Simulation summary

| Formula | Case | Theory | Remark | Result |
|---|---|---|---|---|
| shorted GaN thin-film capacitor (wurtzite structure, (0001) orientation) with WN(0001) electrodes terminated by tungsten | 8 cation planes thick, NiAs-type WN strained to fit the film, single domain, at the interface that the polarization points away from | r2SCAN+rVV10 | not checked against measurements; an interface reacted | areal density of N(film)–W(electrode) contacts 26.6 per nm²; shortest contact distance between film N and electrode W atoms 2.16 Å; average N(film)–W(electrode) bond length 2.41 Å; areal density of Ga(film)–W(electrode) contacts 22.8 per nm²; shortest contact distance between film Ga and electrode W atoms 2.82 Å; average Ga(film)–W(electrode) bond length 3.02 Å |
| a shorted capacitor of wurtzite AlN (0001) between W(111) electrodes | 8 cation planes thick, bcc W strained to fit the film, abrupt single-domain model, at the interface that the polarization points away from | r2SCAN+rVV10 | not checked against measurements | areal density of N(film)–W(electrode) contacts 14.7 per nm²; shortest contact distance between film N and electrode W atoms 1.97 Å; average N(film)–W(electrode) bond length 2.37 Å; areal density of Al(film)–W(electrode) contacts 17.3 per nm²; shortest contact distance between film Al and electrode W atoms 2.56 Å; average Al(film)–W(electrode) bond length 3.03 Å |
| W(110)/w-Al0.67Sc0.33N(0001)/W(110) capacitor in short circuit | 8 cation planes thick, ordered alloy with zigzag chains of the rarer cation, bcc W strained to fit the film, abrupt single-domain model, at the interface that the polarization points away from | r2SCAN+rVV10 | not checked against measurements | areal density of N(film)–W(electrode) contacts 18.1 per nm²; shortest contact distance between film N and electrode W atoms 2.06 Å; average N(film)–W(electrode) bond length 2.31 Å; areal density of Al(film)–W(electrode) contacts 18.1 per nm²; shortest contact distance between film Al and electrode W atoms 2.68 Å; average Al(film)–W(electrode) bond length 3.05 Å |